Relaxed structures from a DFT study of these cases:
- an O vacancy with added S near the interface of orthorhombic Hf0.5Zr0.5O2(100) on amorphous SiO2
- an O vacancy near the interface of orthorhombic Hf0.5Zr0.5O2(100) on amorphous SiO2

They can include metastable forms and reference structures, such as a clean host or a free molecule. Learned potentials proposed many of the starting structures, and made any amorphous part.

A periodic cell (Hf25O173SSi37Zr25, charge +5, net moment 1 μB), relaxed in HSE06:
261
Lattice="11.3069 0 0 0.0483 11.343 0 0 0 25.8547" pbc="T T T"
O 11.179 10.285 0.028
O 6.733 1.085 0.138
O 2.849 6.026 0.102
O 9.297 1.886 0.237
O 4.942 7.684 0.186
O 7.253 8.861 0.241
O 0.311 6.779 0.28
O 2.436 10.932 0.346
O 4.882 4.127 0.387
Hf 1.082 4.969 0.83
Zr 2.433 1.833 0.882
Zr 9.116 4.115 0.871
Hf 3.545 9.284 0.946
Zr 11.288 8.601 1.128
Zr 4.638 5.866 1.185
Zr 6.82 10.71 1.213
Hf 5.93 2.786 1.311
Hf 10.461 0.611 1.373
Hf 8.22 7.408 1.355
O 8.784 10.749 1.738
O 4.245 1.637 1.789
O 10.914 3.739 1.811
O 6.565 6.22 1.853
O 1.851 8.489 1.869
O 0.921 1.11 2.436
O 2.039 3.416 2.428
O 7.701 3.352 2.396
O 5.344 10.135 2.401
O 9.908 7.952 2.517
O 3.257 5.612 2.604
O 8.886 5.624 2.566
O 4.167 7.959 2.621
O 6.501 1.053 2.714
O 11.046 10.237 2.655
O 0.724 6.182 2.914
O 5.319 4.018 3.011
O 7.494 8.68 2.966
O 9.801 1.649 3.074
O 3.024 10.801 3.056
Zr 0.28 2.864 3.524
Zr 2.428 7.335 3.522
Zr 4.611 0.542 3.554
Zr 7.049 5.131 3.577
Zr 9.259 9.723 3.629
Hf 7.966 1.849 3.938
Hf 3.445 4.092 3.934
Hf 10.311 6.324 3.928
Hf 5.647 8.613 3.901
Hf 1.259 10.908 3.925
O 3.551 2.009 4.539
O 10.389 4.272 4.519
O 5.866 6.563 4.492
O 1.326 8.83 4.533
O 8.11 11.142 4.512
O 0.547 1.309 5.017
O 7.33 3.581 5.045
O 2.78 5.816 5.043
O 9.601 8.114 5.006
O 5.082 10.362 5.018
O 1.686 3.573 5.2
O 8.48 5.849 5.197
O 10.713 10.396 5.21
O 6.153 1.333 5.319
O 3.948 8.096 5.255
O 9.197 2.055 5.713
O 4.722 4.286 5.7
O 0.198 6.561 5.688
O 6.991 8.859 5.672
O 2.505 11.136 5.752
Zr 2.319 1.845 6.215
Zr 9.176 4.098 6.189
Zr 4.593 6.337 6.196
Zr 0.083 8.64 6.159
Zr 6.873 10.922 6.177
Hf 10.389 0.657 6.499
Hf 8.153 7.446 6.489
Hf 3.66 9.695 6.534
Hf 5.912 2.921 6.596
Hf 1.377 5.155 6.566
O 8.675 10.888 7.147
O 6.439 6.361 7.213
O 10.93 4.026 7.254
O 1.9 8.719 7.253
O 4.1 2.033 7.457
O 0.84 1.123 7.577
O 3.111 5.734 7.566
O 9.885 8.001 7.596
O 5.429 10.249 7.646
O 7.683 3.459 7.707
O 11.026 10.213 7.73
O 8.852 5.704 7.793
O 4.309 7.966 7.831
O 6.534 1.185 7.923
O 1.924 3.404 7.87
O 0.793 6.412 8.289
O 9.812 1.734 8.358
O 5.351 4.146 8.396
O 7.559 8.611 8.353
O 3.136 10.815 8.419
Zr 7.075 5.23 8.818
Zr 2.511 7.448 8.798
Zr 9.21 9.797 8.756
Zr 0.19 2.801 8.906
Hf 1.217 10.75 8.944
Zr 4.816 0.565 8.955
Hf 3.537 3.656 9.106
Hf 10.271 6.454 9.067
Hf 5.721 8.705 9.094
Hf 7.951 1.974 9.244
O 1.374 8.851 9.905
O 3.541 1.743 10.015
O 10.764 4.532 9.982
O 8.322 11.34 9.969
O 0.821 1.022 10.135
O 2.737 5.669 10.069
O 6.179 6.676 10.074
O 9.554 8.144 10.16
O 8.613 5.882 10.325
O 5.199 10.382 10.345
O 10.683 10.372 10.251
O 7.407 3.735 10.436
O 4.104 8.014 10.417
O 6.237 1.541 10.542
O 1.696 3.369 10.526
O 9.48 2.325 10.856
O 4.538 4.002 10.937
O 0.158 6.741 11.074
O 7.001 9.09 11.097
Zr 4.457 6.077 11.154
Zr 11.18 8.73 11.345
Hf 1.237 5.131 11.43
Hf 10.14 0.533 11.549
Zr 9.178 4.259 11.46
Zr 2.277 1.603 11.6
Hf 8.065 7.403 11.601
Zr 6.947 11.32 11.658
O 2.004 10.776 11.899
Hf 5.143 8.919 12.075
Hf 5.981 3.284 12.21
O 5.909 5.414 12.525
O 8.54 0.224 12.598
O 0.287 1.606 12.567
O 11.018 4.218 12.635
O 2.663 6.08 12.693
O 9.454 8.334 12.696
O 3.278 8.926 12.823
S 1.958 9.596 12.803
O 8.73 5.874 12.866
O 10.777 10.293 12.893
O 3.634 1.057 12.951
O 6.178 1.469 13.115
O 6.563 7.755 13.139
O 1.986 3.289 13.175
O 7.934 3.658 13.239
O 5.527 10.526 13.225
Si 0.361 2.963 13.426
O 4.559 3.52 13.656
Si 4.942 0.647 13.813
Si 5.951 6.403 13.831
Si 9.949 9.295 13.919
Si 8.255 4.989 14.186
Si 2.979 6.355 14.309
O 1.867 10.053 14.268
Si 3.158 3.529 14.402
O 4.529 6.791 14.437
O 11.162 8.488 14.636
O 6.931 5.672 14.849
O 11.171 2.785 14.872
O 2.719 4.95 15.028
O 2.151 7.504 15.047
O 8.822 9.565 15.015
Si 1.279 8.811 15.301
O 4.795 0.766 15.412
O 9.306 5.03 15.377
O 2.832 2.379 15.467
O 0.254 0.377 15.992
Si 11.049 1.896 16.222
Si 4.071 1.88 16.407
O 9.478 1.796 16.511
O 9.431 7.458 16.484
O 4.978 3.222 16.551
Si 8.902 8.994 16.583
O 1.254 9.444 16.748
Si 9.521 5.87 16.795
Si 0.184 10.617 17.192
O 0.538 2.76 17.31
O 7.431 3.09 17.325
O 10.911 5.254 17.334
O 7.461 9.127 17.3
O 10.039 9.908 17.28
Si 5.979 3.599 17.782
O 3.611 1.404 17.872
Si 8.694 2.257 17.851
O 8.471 5.556 17.936
Si 11.111 3.89 18.22
O 5.988 5.167 18.178
O 0.448 0.104 18.52
O 8.252 0.934 18.631
O 9.712 3.204 18.688
Si 6.895 8.912 18.842
O 5.525 2.701 19.033
Si 7.27 5.829 18.965
O 7.269 7.402 19.229
O 5.303 9.01 19.159
Si 4.2 1.841 19.356
O 0.73 4.226 19.459
O 1.248 6.857 19.677
O 7.633 9.999 19.762
O 0.569 9.364 19.872
Si 8.379 0.036 19.963
Si 0.176 10.905 20.026
O 4.631 0.513 20.126
O 9.936 11.034 20.336
O 3.267 2.687 20.382
O 7.47 5.082 20.376
Si 1.178 5.417 20.417
Si 1.474 8.222 20.52
O 3.01 8.703 20.477
Si 4.609 8.778 20.625
O 2.651 5.144 20.979
O 0.939 0.388 21.123
O 7.83 0.914 21.169
O 5.092 4.362 21.178
O 5.168 7.435 21.335
Si 3.582 3.925 21.415
Si 4.647 0.152 21.709
Si 6.595 4.628 21.659
O 0.161 5.518 21.673
O 5.031 9.927 21.69
O 0.894 8.008 22.024
O 7.213 3.27 22.249
O 3.221 0.396 22.367
Si 7.172 1.674 22.386
Si 1.655 0.628 22.53
O 5.681 1.075 22.542
O 6.509 5.775 22.807
Si 0.376 6.671 22.782
Si 5.474 7.016 22.86
O 3.386 3.658 23.012
O 1.379 2.107 23.136
O 8.051 1.384 23.732
O 4.102 6.691 23.651
O 10.335 6.785 23.656
O 6.189 8.218 23.715
O 1.192 10.904 23.654
O 1.569 6.303 23.803
Si 2.507 2.83 24.072
Si 2.809 6.962 24.594
O 3.309 1.736 24.949
O 2.647 8.485 25.136
Si 7.922 1.905 25.218
Si 10.159 6.453 25.227
Si 5.894 8.696 25.197
Si 1.127 11.106 25.225
O 1.867 3.569 25.443
O 10.663 4.798 25.472
O 7.441 3.406 25.615
O 5.218 10.117 25.609
O 0.59 1.229 25.771
O 8.629 5.902 25.813
O 9.666 7.996 25.838

A periodic cell (Hf25O173SSi37Zr25, charge +4), relaxed in HSE06:
261
Lattice="11.3069 0 0 0.0483 11.343 0 0 0 25.8547" pbc="T T T"
O 11.154 10.258 0.02
O 6.7 1.058 0.139
O 2.822 6.003 0.11
O 4.898 7.666 0.236
O 9.266 1.862 0.26
O 0.276 6.758 0.293
O 7.209 8.84 0.268
O 4.85 4.104 0.372
O 2.402 10.918 0.37
Zr 2.392 1.806 0.901
Zr 9.078 4.095 0.887
Hf 1.047 4.945 0.85
Hf 3.504 9.281 1.023
Zr 11.241 8.581 1.14
Zr 4.598 5.823 1.208
Zr 6.782 10.694 1.239
Hf 5.885 2.757 1.308
Hf 10.429 0.578 1.387
Hf 8.178 7.382 1.369
O 8.746 10.715 1.745
O 4.211 1.599 1.784
O 10.87 3.708 1.815
O 6.529 6.187 1.848
O 1.8 8.446 1.874
O 0.885 1.076 2.441
O 7.651 3.317 2.396
O 1.983 3.386 2.416
O 5.313 10.088 2.427
O 9.865 7.92 2.529
O 3.185 5.579 2.598
O 8.837 5.593 2.574
O 6.457 1.018 2.711
O 4.098 7.941 2.694
O 11.001 10.209 2.665
O 0.665 6.139 2.917
O 5.261 4.009 2.982
O 7.452 8.63 3
O 2.985 10.741 3.034
O 9.759 1.615 3.081
Zr 0.223 2.828 3.542
Zr 2.347 7.292 3.542
Zr 4.574 0.497 3.57
Zr 7.003 5.097 3.583
Zr 9.21 9.69 3.656
Hf 3.387 4.054 3.925
Hf 10.252 6.294 3.948
Hf 1.224 10.868 3.937
Hf 7.919 1.807 3.955
Hf 5.603 8.575 3.953
O 3.472 1.963 4.468
O 10.33 4.243 4.52
O 5.802 6.514 4.482
O 1.256 8.789 4.52
O 8.061 11.099 4.521
O 0.491 1.264 5.013
O 7.28 3.549 5.032
O 2.724 5.786 5.047
O 9.542 8.085 5.031
O 5.025 10.331 5.045
O 1.642 3.529 5.189
O 8.43 5.827 5.219
O 10.669 10.367 5.23
O 6.134 1.291 5.293
O 3.96 8.05 5.372
O 9.146 2.026 5.726
O 4.66 4.239 5.666
O 0.148 6.536 5.679
O 6.945 8.831 5.713
O 2.445 11.069 5.752
Zr 2.301 1.782 6.214
Zr 9.099 4.074 6.217
Zr 4.555 6.261 6.211
Zr 11.332 8.622 6.178
Zr 6.807 10.892 6.224
Hf 10.348 0.635 6.518
Hf 1.304 5.103 6.536
Hf 8.096 7.419 6.533
Hf 5.847 2.868 6.589
Hf 3.625 9.661 6.618
O 4.101 1.81 7.228
O 10.894 3.979 7.201
O 6.378 6.324 7.155
O 1.845 8.622 7.187
O 8.639 10.857 7.15
O 0.795 1.121 7.582
O 3.055 5.65 7.591
O 9.821 7.999 7.637
O 7.614 3.444 7.687
O 5.377 10.221 7.68
O 8.762 5.702 7.844
O 11.004 10.206 7.775
O 6.498 1.172 7.926
O 1.914 3.369 7.88
O 4.171 8.007 8.075
O 5.248 4.057 8.348
O 0.683 6.327 8.259
O 9.78 1.74 8.387
O 3.065 10.827 8.445
O 7.488 8.593 8.478
Zr 6.939 5.242 8.84
Zr 2.34 7.391 8.78
Zr 9.154 9.803 8.801
Zr 4.742 0.618 8.928
Zr 0.156 2.864 8.916
Hf 1.163 10.859 8.994
Hf 10.169 6.49 9.13
Hf 7.921 1.975 9.231
Hf 3.4 3.961 9.168
Hf 5.655 8.709 9.308
O 1.391 8.883 9.847
O 3.481 1.885 9.929
O 10.518 4.507 9.907
O 5.834 6.597 9.858
O 8.188 11.3 9.922
O 0.743 1.16 10.143
O 2.775 5.786 10.114
O 9.586 8.248 10.267
O 10.681 10.443 10.295
O 5.272 10.516 10.327
O 7.368 3.769 10.376
O 8.482 6.012 10.415
O 6.21 1.633 10.576
O 1.625 3.527 10.579
O 9.303 2.256 10.944
O 4.541 4.102 10.935
O 0.143 6.797 10.942
O 4.268 8.127 10.96
O 6.885 8.993 11.299
Zr 9.092 4.264 11.448
Zr 4.404 6.094 11.39
Zr 11.343 8.829 11.372
Zr 2.272 1.698 11.544
Hf 10.146 0.552 11.637
O 2.06 10.818 11.641
Zr 6.875 11.33 11.614
Hf 1.083 5.255 11.696
Hf 8.277 7.496 11.81
Hf 6.009 3.285 12.123
O 6.188 5.51 12.346
O 10.871 3.991 12.509
O 0.355 1.546 12.645
O 2.722 6.115 12.586
Hf 5.226 8.853 12.56
S 2.493 9.649 12.59
O 8.569 11.341 12.551
O 9.778 8.261 12.835
O 3.625 1.158 12.93
O 10.925 10.335 12.915
O 8.793 5.824 12.972
O 6.183 1.503 13.101
O 1.953 3.381 13.202
O 7.899 3.61 13.24
Si 0.351 2.942 13.441
O 6.952 7.801 13.416
O 5.473 10.61 13.36
O 4.684 7.112 13.523
O 4.583 3.649 13.568
O 0.652 5.941 13.651
Si 6.137 6.422 13.724
Si 4.913 0.775 13.828
Si 10.179 9.345 13.997
O 2.296 10.124 14.112
Si 8.228 4.899 14.229
Si 2.125 6.271 14.158
Si 3.197 3.674 14.357
O 6.819 5.529 14.84
O 0.126 8.708 14.769
O 11.152 2.807 14.895
O 2.433 7.652 14.934
O 2.868 5.113 14.99
O 9.015 9.585 15.069
Si 1.631 9.016 15.197
O 4.808 0.921 15.426
O 2.883 2.551 15.458
O 9.197 4.929 15.483
O 0.304 0.386 15.962
Si 11.066 1.884 16.221
Si 4.094 2.039 16.414
O 9.529 7.402 16.443
O 9.498 1.761 16.533
O 5.025 3.357 16.587
Si 9.109 8.966 16.615
O 1.644 9.632 16.667
Si 9.568 5.828 16.82
Si 0.417 10.612 17.158
O 0.571 2.712 17.33
O 7.476 3.148 17.34
O 10.969 5.192 17.304
O 10.331 9.787 17.297
O 7.69 9.132 17.387
Si 6.037 3.681 17.819
O 3.624 1.535 17.867
Si 8.71 2.266 17.853
O 8.599 5.601 18.056
Si 11.156 3.854 18.227
O 6.094 5.24 18.243
O 0.655 0.09 18.501
O 8.197 0.966 18.628
O 9.751 3.179 18.701
Si 7.023 8.927 18.893
O 5.562 2.768 19.056
Si 7.376 5.866 19.058
O 5.408 8.976 19.143
O 7.404 7.437 19.345
Si 4.23 1.906 19.356
O 0.763 4.21 19.471
O 1.264 6.842 19.676
O 7.668 10.052 19.839
O 0.608 9.356 19.887
Si 8.43 0.09 19.96
Si 0.265 10.914 19.983
O 4.636 0.542 20.083
O 10.014 11.1 20.186
O 3.303 2.718 20.412
Si 1.19 5.41 20.431
O 3.059 8.668 20.423
O 7.52 5.098 20.463
Si 1.514 8.206 20.516
Si 4.659 8.757 20.59
O 2.657 5.155 21.019
O 0.974 0.377 21.131
O 7.974 0.981 21.195
O 5.112 4.391 21.226
O 5.193 7.431 21.35
Si 3.602 3.945 21.459
O 5.055 9.933 21.632
Si 4.669 0.155 21.661
Si 6.612 4.647 21.725
O 0.158 5.519 21.674
O 0.938 7.989 22.023
O 7.221 3.282 22.31
O 3.257 0.391 22.359
Si 7.217 1.682 22.393
Si 1.689 0.618 22.539
O 5.731 1.061 22.473
Si 0.38 6.668 22.791
O 6.506 5.794 22.87
Si 5.456 7.027 22.89
O 3.398 3.66 23.049
O 1.401 2.099 23.13
O 4.076 6.698 23.66
O 10.333 6.782 23.661
O 1.218 10.896 23.66
O 8.05 1.357 23.755
O 1.558 6.295 23.821
O 6.138 8.24 23.75
Si 2.505 2.822 24.096
Si 2.789 6.963 24.623
O 3.293 1.716 24.966
Si 7.897 1.88 25.239
Si 10.133 6.433 25.234
O 2.624 8.48 25.17
Si 5.838 8.684 25.244
Si 1.107 11.084 25.233
O 1.84 3.55 25.454
O 10.632 4.777 25.477
O 7.411 3.381 25.617
O 5.17 10.106 25.654
O 0.556 1.205 25.77
O 8.601 5.881 25.817
O 9.627 7.974 25.843

A periodic cell (Hf25O173SSi37Zr25, charge +3, net moment 1 μB), relaxed in HSE06:
261
Lattice="11.3069 0 0 0.0483 11.343 0 0 0 25.8547" pbc="T T T"
O 11.169 10.268 0.025
O 2.85 6.008 0.117
O 6.714 1.067 0.155
O 9.28 1.881 0.27
O 0.3 6.776 0.297
O 4.92 7.669 0.261
O 7.229 8.854 0.271
O 4.865 4.117 0.381
O 2.416 10.924 0.375
Zr 2.398 1.82 0.919
Zr 9.092 4.116 0.899
Hf 1.064 4.96 0.862
Hf 3.519 9.292 1.043
Zr 4.61 5.825 1.24
Zr 11.248 8.597 1.155
Hf 5.893 2.77 1.326
Zr 6.792 10.7 1.259
Hf 10.439 0.594 1.4
Hf 8.19 7.395 1.375
O 8.756 10.734 1.747
O 4.217 1.617 1.794
O 10.884 3.719 1.813
O 6.546 6.198 1.854
O 1.81 8.456 1.872
O 0.892 1.093 2.45
O 7.659 3.332 2.409
O 1.989 3.401 2.423
O 5.311 10.099 2.436
O 9.869 7.935 2.538
O 3.177 5.592 2.612
O 8.85 5.609 2.57
O 6.456 1.034 2.725
O 4.091 7.956 2.726
O 11.006 10.225 2.675
O 0.666 6.156 2.919
O 5.263 4.041 2.983
O 7.452 8.655 2.993
O 2.988 10.758 3.034
O 9.766 1.63 3.087
Zr 4.572 0.511 3.589
Zr 0.223 2.848 3.562
Zr 7.021 5.115 3.594
Zr 2.331 7.307 3.559
Zr 9.216 9.705 3.673
Hf 3.389 4.069 3.942
Hf 7.927 1.82 3.973
Hf 10.255 6.311 3.97
Hf 5.606 8.597 3.977
Hf 1.232 10.885 3.957
O 3.476 1.984 4.469
O 10.312 4.256 4.503
O 5.814 6.53 4.486
O 1.256 8.808 4.524
O 8.062 11.114 4.516
O 0.495 1.286 5.025
O 7.279 3.568 5.042
O 9.543 8.104 5.038
O 2.737 5.811 5.074
O 5.024 10.358 5.066
O 1.651 3.552 5.2
O 8.432 5.845 5.218
O 10.677 10.387 5.245
O 6.155 1.31 5.312
O 4.002 8.071 5.432
O 9.149 2.04 5.735
O 4.661 4.254 5.675
O 0.164 6.555 5.674
O 6.949 8.86 5.692
O 2.45 11.091 5.743
Zr 2.303 1.8 6.237
Zr 9.086 4.089 6.231
Zr 4.576 6.265 6.223
Zr 11.325 8.65 6.211
Zr 6.815 10.909 6.242
Hf 10.357 0.65 6.552
Hf 5.861 2.89 6.614
Hf 1.331 5.14 6.563
Hf 8.083 7.447 6.551
Hf 3.628 9.697 6.666
O 10.914 3.998 7.136
O 8.651 10.877 7.133
O 4.116 1.814 7.208
O 6.371 6.331 7.171
O 1.85 8.621 7.175
O 0.797 1.174 7.603
O 9.821 8 7.631
O 7.609 3.475 7.716
O 3.091 5.717 7.662
O 5.394 10.288 7.724
O 8.727 5.715 7.833
O 11.021 10.234 7.812
O 6.489 1.23 7.948
O 1.959 3.44 7.909
O 4.13 8.142 8.199
O 0.677 6.317 8.257
O 9.755 1.764 8.395
O 5.242 4.078 8.367
O 7.457 8.632 8.38
O 3.038 10.928 8.385
Zr 2.311 7.45 8.805
Zr 9.135 9.819 8.804
Zr 4.734 0.687 8.922
Zr 0.136 2.926 8.875
Zr 6.948 5.253 8.881
Hf 10.138 6.457 9.139
Hf 1.182 10.934 9.102
Hf 3.425 4.087 9.243
Hf 7.923 1.96 9.296
Hf 5.705 8.798 9.383
O 10.322 4.415 9.771
O 5.779 6.721 9.803
O 1.301 8.889 9.836
O 8.072 11.263 9.847
O 3.543 2.044 9.932
O 0.615 1.312 10.148
O 9.525 8.207 10.223
O 2.783 5.908 10.257
O 10.612 10.521 10.295
O 7.347 3.751 10.404
O 8.386 6.025 10.443
O 5.043 10.558 10.399
O 6.205 1.544 10.64
O 1.653 3.621 10.595
O 0.087 6.607 10.865
O 4.699 4.309 10.987
O 9.247 2.245 11.058
O 6.977 9.017 11.119
O 2.235 11.017 11.078
O 4.002 8.293 11.171
Zr 11.152 8.759 11.273
Zr 4.555 6.338 11.394
Zr 2.247 1.685 11.454
Zr 9.115 4.315 11.45
Hf 10.204 0.584 11.696
Zr 6.88 11.086 11.669
Hf 1.347 5.319 11.756
Hf 8.095 7.554 11.982
Hf 6.04 3.107 12.086
Hf 3.623 10.012 12.16
O 10.986 4.102 12.492
O 6.24 6.313 12.483
O 8.61 11.257 12.512
O 0.45 1.609 12.678
O 3.615 0.889 12.851
O 3.157 6.02 12.948
O 9.759 8.328 12.868
O 11.051 10.35 12.873
O 8.869 5.799 12.97
O 6.211 1.353 13.144
S 1.278 7.694 13.054
O 7.751 3.692 13.196
O 5.351 10.447 13.188
O 1.98 3.559 13.3
Si 0.4 3.024 13.447
O 0.626 6.334 13.441
O 4.6 3.447 13.498
Si 4.94 0.6 13.816
O 7.301 8.068 13.8
O 2.734 9.723 13.944
Si 10.331 9.388 13.995
Si 6.29 6.884 14.061
Si 8.199 4.95 14.208
Si 3.294 3.648 14.392
O 4.809 7.204 14.547
Si 3.366 6.475 14.576
O 0.324 8.833 14.825
O 11.122 2.836 14.873
O 6.874 5.618 14.865
O 9.232 9.695 15.118
O 3.245 5.02 15.236
Si 1.942 9.012 15.183
O 4.777 0.766 15.407
O 2.91 2.463 15.413
O 9.227 4.909 15.434
O 2.495 7.502 15.45
O 0.355 0.424 15.935
Si 11.086 1.902 16.2
Si 4.106 1.925 16.379
O 9.605 7.41 16.397
O 5.084 3.214 16.527
O 9.53 1.736 16.552
Si 9.271 8.993 16.617
O 1.873 9.789 16.592
Si 9.59 5.83 16.757
Si 0.579 10.635 17.109
O 0.591 2.736 17.308
O 7.509 3.128 17.339
O 10.976 5.198 17.287
O 10.536 9.741 17.32
O 7.856 9.172 17.411
Si 6.048 3.626 17.771
O 3.628 1.485 17.852
Si 8.741 2.255 17.864
O 8.586 5.603 17.971
Si 11.172 3.871 18.212
O 6.084 5.197 18.173
O 0.806 0.097 18.475
O 8.199 0.976 18.66
O 9.778 3.182 18.703
Si 7.122 8.938 18.882
O 5.556 2.749 19.028
Si 7.367 5.844 18.977
O 5.503 9.036 19.148
Si 4.228 1.885 19.337
O 7.402 7.412 19.282
O 0.778 4.239 19.457
O 1.329 6.862 19.678
O 0.668 9.374 19.906
O 7.794 10.015 19.872
Si 0.364 10.941 19.943
Si 8.508 0.085 19.969
O 4.636 0.532 20.084
O 10.114 11.173 20.113
O 3.31 2.707 20.397
O 7.513 5.086 20.391
Si 1.224 5.428 20.423
O 3.13 8.693 20.404
Si 1.586 8.226 20.518
Si 4.733 8.789 20.581
O 2.684 5.143 21.014
O 1.049 0.39 21.121
O 8.059 0.931 21.24
O 5.133 4.361 21.217
O 5.243 7.454 21.346
Si 3.62 3.927 21.452
O 5.114 9.952 21.645
Si 4.702 0.169 21.666
Si 6.641 4.642 21.679
O 0.192 5.548 21.667
O 1.018 7.999 22.029
O 7.289 3.287 22.251
O 3.304 0.397 22.392
O 5.772 1.097 22.441
Si 7.27 1.689 22.384
Si 1.729 0.622 22.547
O 6.541 5.79 22.825
Si 0.429 6.686 22.794
Si 5.493 7.026 22.884
O 3.42 3.651 23.044
O 1.426 2.101 23.135
O 4.114 6.691 23.656
O 10.381 6.807 23.664
O 1.24 10.905 23.665
O 8.063 1.385 23.771
O 1.598 6.294 23.825
O 6.167 8.226 23.768
Si 2.526 2.829 24.107
Si 2.83 6.966 24.629
O 3.31 1.728 24.983
Si 10.159 6.451 25.237
O 2.668 8.484 25.167
Si 1.121 11.094 25.241
Si 7.906 1.896 25.258
Si 5.853 8.684 25.258
O 1.855 3.563 25.458
O 10.65 4.795 25.482
O 7.419 3.397 25.632
O 5.185 10.108 25.661
O 0.57 1.215 25.775
O 8.62 5.898 25.813
O 9.645 7.988 25.847
